First-principles data

compound; system; functional; remark; overall energy of reaction per atom etched [eV]
five-coordinate site of α-AlF3(01-12); reaction Al* + 3 F* + 3 SiI4(g) → Al vacancy + AlI3(g) + 3 SiFI3(g) at a top Al atom (originally bonded to 5 F), periodic surface cell, 1.92 nm² in area; HSE06-D3(BJ)//r2SCAN+rVV10; r2SCAN+rVV10 missed its lab check on which materials etch; 4.67
non-crystalline Al2O3 with 7.2 F atoms per square nanometre; reaction Al* + 3 F* + 2 pyridine(g) → Al vacancy + AlF3(py)2(g) (py = pyridine) at a top Al atom (originally bonded to 2 O and 2 F), periodic surface cell, 1.11 nm² in area; HSE06-D3(BJ)//r2SCAN+rVV10; "not checked against measurements; one patch of a glass that a learned potential made; the surface is metastable, as it has a lower form"; 0.48